Calculated properties

| Crystal | Space group | Functional | Remark | Net moment [μB/atom] |
|---|---|---|---|---|
| Mg2Ti5N8 | C2/m | r²SCAN | - | 0.00 |
| Ga4SbAs3 | I-42m | r2SCAN+rVV10 | - | 0.00 |
| CdF2 | P-3m1 | r2SCAN+rVV10 | - | 0.00 |
| La2TeBr2 | R-3m | vdW-DF3-opt2 | - | 0.00 |
| orthorhombic LiGaS2 | - | r2SCAN+rVV10 | - | 0.00 |
| Li2BaCaH6 | P4/mmm | GGA-PBEsol | - | 0.00 |
| Er2NiBi2 | R3m | GGA-PBEsol | 4f moments left out | 0.00 |
| Ba3GeO5 | P4/ncc | r²SCAN | - | 0.00 |
| TmPt2 | Fd-3m | r²SCAN | 4f moments left out | 0.00 |
| MoFeP2 | P63/mmc | r²SCAN | - | 0.00 |
| RePt2Au2 | P-3m1 | r²SCAN | - | 0.00 |
| ThGa2 | P4/nmm | GGA-PBE | - | 0.00 |
| PdBi2 | I4/mmm | r2SCAN+rVV10 | - | 0.00 |
| HfSi2PoO8 | I-4 | r²SCAN | - | 0.00 |
| ReAlSi | Cmcm | DFT-LDA | - | 0.00 |
| Sc3Ni4Sn3 | P3m1 | r²SCAN | - | 0.00 |